Simulation summary

zinc-blende gallium(III) arsenide, gallium–gallium defect pair (GaAs–GaAs), charge +1, spin 1/2, about Cs symmetry, nucleus: Ga with 2 As at 2.42 Å and 2 Ga at 2.43 to 2.63 Å, 2.63 Å from the atom with the most spin by r2SCAN on HSE06 geometries (remark: the ground state is unsure; the isotropic part lacks core polarization; in a test radical the isotropic part was over 25% off the all-electron value) -> isotropic ⁶⁹Ga hyperfine coupling a -31.4 MHz, axial ⁶⁹Ga hyperfine coupling b (A∥ = a + 2b) -1.85 MHz